Simulation summary

the reaction cyclo[C(CH2CH2)CHCHCHCH]* + O* → cyclo[C(CHCH2)CHCHCHCH]* + OH* on Mo(110); harmonic transition-state theory on rev-vdW-DF2 (remark: this method missed its lab check on barriers); log10 of the forward rate coefficient in s⁻¹ per surface site at 200 °C, for unit coverages of the reactants: 2.9; log10 of the forward rate coefficient in s⁻¹ per surface site at 300 °C, for unit coverages of the reactants: 4.8; log10 of the forward rate coefficient in s⁻¹ per surface site at 400 °C, for unit coverages of the reactants: 6.1; lg(k_rev/s⁻¹) at 300 °C, site-normalised, unit coverages: 6.5
surface reaction RuH₂(PF₃)₄(ads) → RuH₂(PF₃)₃(ads) + PF₃(ads) on CO-covered Ru(0001) (5.7 CO per nm²), simulation cell of 1.59 nm² in the surface plane; harmonic transition-state theory on r2SCAN+rVV10//rev-vdW-DF2 (remark: the same calculation in rev-vdW-DF2 missed its lab check on clean surfaces' barriers; it may split as it lands; further bonds break past the saddle); decadic logarithm of the forward rate coefficient in s⁻¹ at 200 °C: 12.5; decadic logarithm of the forward rate coefficient in s⁻¹ at 300 °C: 12.6; decadic logarithm of the forward rate coefficient in s⁻¹ at 400 °C: 12.6
the reaction (MeCp)* + O* → cyclo[C(CH2)CHCHCHCH]* + OH* on Rh(111); harmonic transition-state theory on rev-vdW-DF2 (remark: this method missed its lab check on barriers; the barrier may be too low, as DFT didn't follow the whole path); log10 of the forward rate coefficient in s⁻¹ per surface site at 200 °C, for unit coverages of the reactants: 2.2; log10 of the forward rate coefficient in s⁻¹ per surface site at 300 °C, for unit coverages of the reactants: 4.1; log10 of the forward rate coefficient in s⁻¹ per surface site at 400 °C, for unit coverages of the reactants: 5.3; lg(k_rev/s⁻¹) at 300 °C, site-normalised, unit coverages: 2.8